Computed values

* In1 Li3 (Fm$\bar{3}$m): DFT (PBEsol) bulk elastic modulus 27 GPa
* CuCl (Fm-3m): DFT (PBEsol) bulk elastic modulus 75 GPa; vs experiment: CuCl (sphalerite, F-43m): bulk modulus = 39.3 GPa
* Ga2AlAs3 (Imm2): SevenNet-l3i5 (machine-learned potential) bulk elastic modulus 61 GPa
* Cu2GeSe3 (Cm): SevenNet-l3i5 (machine-learned potential) bulk elastic modulus 56 GPa